At the r2SCAN+U level, LiAg3W2O8 (lithium silver tungsten oxide) (Pnnm) shows a modulus of rigidity (G) of 22 GPa and a Young modulus of 60 GPa.

At the r2SCAN meta-GGA level, intermetallic Cu3In (P63/mmc) shows a modulus of rigidity (G) of 37 GPa and a Young modulus of 102 GPa.

At the r2SCAN meta-GGA level, GeSi7C8 (F-43m) shows a modulus of rigidity (G) of 197 GPa and a Young modulus of 456 GPa.

According to r2SCAN meta-GGA, Ti2KSi4O12 (C2/m) has a modulus of rigidity (G) of 30 GPa and a Young modulus of 78 GPa.

According to r2SCAN meta-GGA, intermetallic Zr6Ni7Sn6 (P3m1) has a modulus of rigidity (G) of 71 GPa and a Young modulus of 180 GPa.

At the r2SCAN meta-GGA level, intermetallic Ti2Au2Zn (I4/mmm) shows a modulus of rigidity (G) of 42 GPa and a Young modulus of 116 GPa.

According to r2SCAN meta-GGA, Ca2SrSbI3 (P4/mmm) has a modulus of rigidity (G) of 18 GPa and a Young modulus of 44 GPa.

According to r2SCAN+rVV10, CaPtO3 (Cmcm) has a modulus of rigidity (G) of 83 GPa and a Young modulus of 215 GPa.

At the r2SCAN+rVV10 level, Hg2Al4GeSiAs8 (Pm) shows a modulus of rigidity (G) of 38 GPa and a Young modulus of 98 GPa.

According to r2SCAN meta-GGA, TaSbO4F2 (P-1) has a modulus of rigidity (G) of 62 GPa and a Young modulus of 124 GPa.

According to r2SCAN meta-GGA, VOsB4 (vanadium osmium boride) (Pmma) has a modulus of rigidity (G) of 252 GPa and a Young modulus of 593 GPa.

At the r2SCAN meta-GGA level, intermetallic AcTh2Ru3 (Pmmn) shows a modulus of rigidity (G) of 27 GPa and a Young modulus of 73 GPa.